First-principles data

r2SCAN meta-GGA predicts that CsRbCd2SbBi (Pmm2) (1 + 1 superlattice) has a mean Cs–neighbor distance (9 nearest neighbors) of 3.916 Å.